r²SCAN gives Cs2TlSbF6 [R3, no. 146] an electron density of states mass of 1.7 m_e, an effective density of conduction states at 300 K of 5.8e+19 per cm³, a distance to the next conduction band of 0.00 eV, a hole mass of 1.5 m_e, a hole density of states mass of 1.4 m_e and an effective density of valence states at 300 K of 4.3e+19 per cm³.

r²SCAN predicts that bridgmanite (MgSiO3) [Pnma, no. 62] has an electron density of states mass of 0.45 m_e, an effective density of conduction states at 300 K of 7.5e+18 per cm³, a distance to the next conduction band of 2.28 eV, a hole mass of 2.1 m_e, a hole density of states mass of 4.4 m_e and an effective density of valence states at 300 K of 2.3e+20 per cm³.

r²SCAN+rVV10 gives C10H15NO3 [P2_1, no. 4] an electron density of states mass of 4.2 m_e, an effective density of conduction states at 300 K of 2.2e+20 per cm³, a distance to the next conduction band of 0.00 eV, a hole mass of 10 m_e, a hole density of states mass of 6.7 m_e and an effective density of valence states at 300 K of 4.3e+20 per cm³.

r²SCAN+rVV10 gives Bi2Ge2Se5 [P-3m1, no. 164] an electron density of states mass of 0.24 m_e, an effective density of conduction states at 300 K of 2.9e+18 per cm³, a distance to the next conduction band of 0.53 eV, a hole mass of 0.31 m_e, a hole density of states mass of 0.45 m_e and an effective density of valence states at 300 K of 7.7e+18 per cm³.

r²SCAN predicts that NaLa(CO3)2 [Pmc21] has an electron density of states mass of 7.6 m_e, an effective density of conduction states at 300 K of 5.3e+20 per cm³, a distance to the next conduction band of 0.03 eV, a hole mass of 3.7 m_e, a hole density of states mass of 4.3 m_e and an effective density of valence states at 300 K of 2.2e+20 per cm³.

r²SCAN+U predicts that NiCo3O8 [C2/m, no. 12] has an electron density of states mass of 1.6 m_e, an effective density of conduction states at 300 K of 5.1e+19 per cm³, a distance to the next conduction band of its spin of 0.07 eV, a hole mass of 6.3 m_e, a hole density of states mass of 17 m_e and an effective density of valence states at 300 K of 1.7e+21 per cm³.

r²SCAN predicts that Na4CdH6 [Cc, no. 9] has an electron density of states mass of 1.9 m_e, an effective density of conduction states at 300 K of 6.4e+19 per cm³, a distance to the next conduction band of 0.09 eV, a hole mass of 2.6 m_e, a hole density of states mass of 6.6 m_e and an effective density of valence states at 300 K of 4.3e+20 per cm³.

r²SCAN+rVV10 predicts that K3Ce3ThSe8 [R-3m, no. 166] has an electron density of states mass of 12 m_e, an effective density of conduction states at 300 K of 1e+21 per cm³, a distance to the next conduction band of its spin of 0.00 eV, a distance to the conduction bottom of the other spin of 0.04 eV, a hole density of states mass of 20 m_e and an effective density of valence states at 300 K of 2.3e+21 per cm³.

r²SCAN+U gives K6Co2O5 [P42/mnm] an electron density of states mass of 0.62 m_e, an effective density of conduction states at 300 K of 1.2e+19 per cm³, a distance to the next conduction band of its spin of 0.64 eV, a hole density of states mass of 30 m_e, an effective density of valence states at 300 K of 4.1e+21 per cm³ and a distance to the next valence band of its spin of 0.00 eV.

r²SCAN+U gives Rb6ZnFeO5 [Cm, no. 8] an electron density of states mass of 0.51 m_e, an effective density of conduction states at 300 K of 9.1e+18 per cm³, a distance to the next conduction band of its spin of 1.02 eV, a hole density of states mass of 15 m_e, an effective density of valence states at 300 K of 1.5e+21 per cm³ and a distance to the next valence band of its spin of 0.06 eV.

r²SCAN+rVV10 predicts that BaAcPSe [R3m, no. 160] has an electron density of states mass of 0.97 m_e, an effective density of conduction states at 300 K of 2.4e+19 per cm³, a distance to the next conduction band of 2.62 eV, a hole mass of 0.96 m_e, a hole density of states mass of 2.7 m_e and an effective density of valence states at 300 K of 1.1e+20 per cm³.

r²SCAN gives NaLiSb2S4 [C2] an electron density of states mass of 1.2 m_e, an effective density of conduction states at 300 K of 3.4e+19 per cm³, a distance to the next conduction band of 0.05 eV, a hole mass of 0.34 m_e, a hole density of states mass of 0.36 m_e and an effective density of valence states at 300 K of 5.3e+18 per cm³.

r²SCAN gives CdZn3S4 [P-43m, no. 215] an electron density of states mass of 0.19 m_e, an effective density of conduction states at 300 K of 2.1e+18 per cm³, a distance to the next conduction band of 1.42 eV, a hole mass of 0.87 m_e, a hole density of states mass of 2.5 m_e and an effective density of valence states at 300 K of 1e+20 per cm³.

r²SCAN gives Rb2KMg3H9 [R-3m, no. 166] an electron density of states mass of 0.42 m_e, an effective density of conduction states at 300 K of 6.7e+18 per cm³, a distance to the next conduction band of 1.07 eV, a hole mass of 1.1 m_e, a hole density of states mass of 2.6 m_e and an effective density of valence states at 300 K of 1.1e+20 per cm³.

r²SCAN+U gives perovskite SmTiO3 an electron density of states mass of 1.9 m_e, an effective density of conduction states at 300 K of 6.5e+19 per cm³, a distance to the next conduction band of its spin of 0.22 eV, a distance to the conduction bottom of the other spin of 0.51 eV, a hole mass of 8.8 m_e and a hole density of states mass of 11 m_e.

r²SCAN+U predicts that Sr2Mn3O8 [C2/m, no. 12] has an electron density of states mass of 6.2 m_e, an effective density of conduction states at 300 K of 3.9e+20 per cm³, a distance to the next conduction band of its spin of 0.12 eV, a hole mass of 3.8 m_e, a hole density of states mass of 5.5 m_e and an effective density of valence states at 300 K of 3.2e+20 per cm³.